## monoclinic Ca4GdO(BO3)3 in Cm
HSE06+D3 results
elastic constant C33: 173 GPa
elastic constant C44: 29.4 GPa
elastic constant C66: 54.9 GPa

## rhombohedral K2Mg(CO3)2 in R-3m
vdW-DF3-opt2 results
elastic constant C33: 65.0 GPa
elastic constant C44: 8.8 GPa
elastic constant C66: 61.0 GPa